Calculated properties

Formula	Space group	Theory	Result	experimental value
Rb3Li2PuBr9	P-3m1	r2SCAN+rVV10 shifted to the HSE06 gap	refractive index at long wavelengths 1.86; electronic permittivity 3.45; refractive index at 589 nm 2.00; birefringence at long wavelengths 0.054; birefringence at 589 nm 0.158; onset of direct absorption at 1 per μm 1.86 eV	-
Ir2S3	R-3c	r²SCAN	cohesive energy with spin-orbit coupling 4.82 eV/atom	Ir2S3 (Pbcn): cohesive energy 5.06 eV per atom
TlMnF4	C2/c	r2SCAN+U	mean Bader basin volume (Tl) 27.3 Å³; mean Bader basin volume (Mn) 7.7 Å³; mean Bader basin volume (F) 13.9 Å³	-
MgSrSi2P4	I-4	r²SCAN	mean Bader charge (Sr) 1.46 e; mean Bader charge (Mg) 1.63 e; mean Bader charge (Si) 2.11 e; mean Bader charge (P) -1.83 e	-
AlGa2Zr2	P4/mbm	r²SCAN	states at the Fermi level per eV per atom of its element (Zr 4d) 0.60; states at the Fermi level per eV per atom of its element (Ga 4s) 0.004; states at the Fermi level per eV per atom of its element (Ga 4p) 0.096; states at the Fermi level per eV per atom of its element (Al 3p) 0.082	-
ScPSe2S2	P-1	r2SCAN+rVV10 shifted to the HSE06 gap	refractive index at long wavelengths 2.52; electronic permittivity 6.37; refractive index at 589 nm 2.74; birefringence at long wavelengths 0.282; birefringence at 589 nm 0.374; onset of direct absorption at 1 per μm 2.36 eV	-
PdRb2I3Br	Amm2	r2SCAN+rVV10 shifted to the HSE06 gap	computed onset above band gap 0.95 eV; onset of direct absorption at 10 per μm 2.96 eV; direct absorption at 589 nm 0.00 per μm; efficiency of an ideal solar cell 0.5 μm thick by direct absorption 5.5 %	-
Re2Fe2Ca3O12	P1	r2SCAN+U	magnetic moment 0.00 μB/atom	-